Simulation summary

Formula; Case; Theory; Remark; Quadrupole coupling C_Q of ⁶⁷Zn [MHz]
non-crystalline InGaZnO4; "Zn atom (bonded to 4 O; 3.42 Å from the defect) at an O vacancy holding one H (charge +1; as H on metal; the missing O was bonded to 2 In, 1 Ga and 1 Zn; nearest metals Ga at 2.0 Å, In at 2.3 Å, Zn at 2.3 Å, In at 2.4 Å and Zn at 3.3 Å)"; LAK on r2SCAN geometries; "such values missed their lab check; a learned potential made the glass"; 20.5